First-principles data

α-In<sub>2</sub>Se<sub>3</sub>-type monolayer of In<sub>2</sub>SeTe<sub>2</sub> (Se-In-Te-In-Te from the bottom), the polar form is the one with its fourfold metal below, uniform polarization reversal at fixed lattice, at the transition state | r2SCAN+rVV10 (remark: not checked against measurements; rough, as the gap is nearly or fully closed) | shortest In-Se distance (In with 6 neighbors): 2.68 Å | longest In-Se distance (In with 6 neighbors): 2.76 Å | shortest In-Te distance (In with 6 neighbors): 3.01 Å | longest In-Te distance (In with 6 neighbors): 3.35 Å | shortest In-Te distance (In with 4 neighbors): 2.73 Å | longest In-Te distance (In with 4 neighbors): 2.84 Å